RPA@r2SCAN gives W₂Al in I4/mmm, No. 139 a formation energy per atom of 0.05 eV per atom. PBEsol gives SnCu in P6/mmm a density of states N(E) averaged over approximately E_F ± 0.2 eV of 0.395 states/eV per atom and an E − E(P63/mmc) of 98.95 meV per atom. PBEsol gives Mg₂PdAg in Fm3̄m, No. 225 a B_0 of 88 GPa. PET-MAD-S 1.6 (machine-learned potential) gives Ta3Al2 in P4/mbm a softest optical mode frequency at q = 0 (negative if unstable) of 82.14 cm-1. GW (G0W0 from r2SCAN) gives ScInAlN₃ in P3m1, No. 156 (+2% biaxial strain parallel to (0001)) a theoretical smallest valence-to-conduction band gap at the same k-point of 3.364 eV. r2SCAN+rVV10 predicts that GaAlTeS in P3m1, No. 156 ((0001) biaxial strain, ε_∥ = -2.4%, ε_⊥ = 0) has a strain energy E_s of 12.18 meV per atom and a direction-averaged in-plane stress σ_ip (positive for tension) of -3.256 GPa. PBEsol gives YAlO2S in P4mm a B_0 of 125 GPa. MS0 gives HfNb₂VN₄ in P3m1, No. 156 a formation energy per atom of -1.24 eV per atom. HSE06 predicts that Ta₂NbRu in P4/mmm, No. 123 ((100) biaxial strain, ε_∥ = -2.25%, ε_⊥ = 0) (remark: without LO-TO splitting) has a highest Γ-point phonon frequency of 280 cm-1. PBEsol predicts that V₆Mn₄CoPd in I4/mmm, No. 139 has a volume per atom of 11.9 Å³/atom. rVV10 predicts that Si₁₃C in I4̄m2, No. 119 has a density of states N(E) averaged over approximately E_F ± 0.4 eV of 0.050 states/eV per atom. HSE06 gives Ga₃PSb₂ in Pmm2, No. 25 a theoretical band gap E_g of 0.61 eV. GAM gives monoclinic NiP2 in C2/c (+1.5% biaxial strain in the (010) plane) a strain energy E_s of 4.501 meV per atom and a direction-averaged in-plane stress σ_ip (positive for tension) of 3.320 GPa. r2SCAN gives AgSnGaF₆ in P312, No. 149 (P = 5 GPa) a (V − V_0)/V_0 of -7.454 %. r2SCAN predicts that RbHgBiF₆ in P312, No. 149 has a unit-cell parameter a of 6.253 angstrom, a density ρ of 5.333 g/cm^3 and a mean nearest-neighbor separation of 2.338 angstrom. LDA predicts that Zr2CSb in R-3m has a formation energy per atom of -0.83 eV per atom. TASK predicts that MgZnCd₂Te₄ in Cm, No. 8 (+1.5% biaxial strain parallel to (010)) has a theoretical band gap E_g of 2.25 eV. MACE-MPA-0 (machine-learned potential) predicts that Co₇Au in Fm3̄m, No. 225 has a v_L (polycrystal) of 5.475 km s⁻¹, a transverse sound velocity v_t of the polycrystalline aggregate of 3.009 km s⁻¹ and a θ_D from elastic constants of 437.6 K. r2SCAN+D4 predicts that Cu₃CdZn₂O₆ in P3m1, No. 156 has a volume per atom of 12.1 Å³/atom. PBEsol gives B₂PAs in I4̄2d, No. 122 (-1.5% strain applied along the [110] axis) (remark: doubtful) a static dielectric constant κ of 9.8. HSE06 gives Mg4ZnCd3Al4 in P-43m a volume per atom of 22.0 Å³/atom. DD-r2SCANH gives CaHfSe₃ in P1̄, No. 2 a theoretical band gap E_g of 1.29 eV. LDA gives AgZn2AlSe2S2 in Fmm2 (remark: doubtful) a directional harmonic mean hole mass ⟨1/m_h*⟩⁻¹ of 0.790 mₑ. PBEsol predicts that CrHfAs2 in P-3m1 (+1% biaxial strain in the (0001) plane) has a density of states N(E) averaged over approximately E_F ± 0.4 eV of 0.486 states/eV per atom, a highest Γ-point phonon frequency of the simulation cell of 261.6 cm-1, a largest atomic spin magnetic moment of 2.566 μ_B, a strain energy E_s of 1.836 meV per atom and a direction-averaged in-plane stress σ_ip (positive for tension) of 1.592 GPa. MACE-MPA-0 (machine-learned potential) predicts that SrMg₄S₂O₃ in Cm, No. 8 has a B_0 of 64 GPa. SCAN+rVV10 predicts that Ta₄Mo₃ in P6/mmm, No. 191 has a density of states N(E) averaged over approximately E_F ± 0.2 eV of 0.880 states/eV per atom. r2SCAN+rVV10 predicts that Pb₃CdSSe₃ in Imm2, No. 44 has a theoretical band gap E_g of 1.06 eV. HSE06 gives Sc₃S₂ in R3̄m, No. 166 (+6.75% [112̄0]/[0001] shear strain) a density of states N(E) averaged over approximately E_F ± 0.2 eV of 0.605 states/eV per atom, a strain energy E_s of 16.57 meV per atom and a stress in shear of 3.967 GPa. HSE06 gives TaNb₅C₃ in R3, No. 146 (remark: doubtful: it includes the strain energy of another functional's geometry) a formation energy per atom of -0.69 eV per atom. PBEsol gives zinc-blende aluminum phosphide in F4̄3m, No. 216 a highest Γ-point phonon frequency of the simulation cell of 434.1 cm-1. RPA@r2SCAN gives CuSn2 in Fm-3m a formation energy per atom of 0.04 eV per atom. DD-r2SCANH gives Ca3Tl3SeS2Cl3 in Cm (-1% uniaxial strain along [100]) a theoretical smallest valence-to-conduction band gap at the same k-point of 4.259 eV.